DFT results

According to SOGGA, a neutral Ga vacancy (site 6 of 6) in InGa3Sb4 [R3m] (48-atom cell, from the pure elements) (remark: doubtful: it includes the strain energy of another functional's geometry) has a formation energy of 1.58 eV. According to DFT-r2SCAN, neutral interstitial O (Oᵢ) in Ca₂Ir₃PdGe₄ [P4̄m2, no. 115] (30-atom simulation cell, with respect to the elemental phases) has a formation energy of -1.86 eV. At the DFT-PBEsol level, a neutral Cu vacancy (VCu) in KH₃Cu₂Se₂O₁₀ [C2/m, no. 12] (36-atom simulation cell, with respect to the elemental phases) shows a formation energy of 2.33 eV. At the DFT (LDA) level, a neutral Cl antisite on the In site (ClIn) in MgInCl₃ [Pm3̄m, no. 221] (40-atom simulation cell, with respect to the elemental phases) (remark: doubtful: it includes the strain energy of another functional's geometry) shows a formation energy of 3.26 eV. At the DFT-r2SCAN level, a neutral Pt vacancy (site 1 of 3) in Pt5PdGe2Si [Cm] (27-atom cell, from the pure elements) shows a formation energy of 0.29 eV. According to DFT-HSE06, a neutral N vacancy (VN) (next to 2 Ti and 4 W) in Ti₂TaW₃N₆ [Pmm2, no. 25] (24-atom simulation cell, with respect to the elemental phases) (remark: doubtful: it includes the strain energy of another functional's geometry) has a formation energy of 3.32 eV. At the PET-OMat-S (machine-learned potential) level, a neutral Y vacancy (VY) (4-fold site) in Y₄RuIr [C2/c, no. 15] (24-atom simulation cell, with respect to the elemental phases) shows a formation energy of 2.10 eV. According to PET-MAD-S 1.6 (machine-learned potential), a neutral N vacancy (Vac_N) (next to 5 Ti and 1 V) in Ti₃VC₂N₂ [Cm, no. 8] (32-atom simulation cell, with respect to the elemental phases) has a formation energy of 2.59 eV. According to MACE-MPA-0+D3(BJ) (machine-learned potential), a neutral native Sb interstitial (Sbᵢ) in Ga₃AlAs₂Sb₂ [Pm, no. 6] (32-atom simulation cell, with respect to the elemental phases) has a formation energy of 2.60 eV. At the MACE-MPA-0 (machine-learned potential) level, a neutral native Cu interstitial (Cuᵢ) in Sr₅Cu₂O₈ [I4/mmm, no. 139] (45-atom simulation cell, with respect to the elemental phases) shows a formation energy of 0.86 eV. According to LAK, a neutral As vacancy (8-fold site) in CsMg4As3 [P4/mmm] (32-atom cell, from the pure elements) (remark: doubtful: it includes the strain energy of another functional's geometry) has a formation energy of 3.92 eV. According to PET-OMat-S+D3(BJ) (machine-learned potential), a neutral Ga vacancy (VGa) (site 2 of 4) in Ga₂TeSe [P1̄, no. 2] (32-atom simulation cell, with respect to the elemental phases) has a formation energy of 1.71 eV.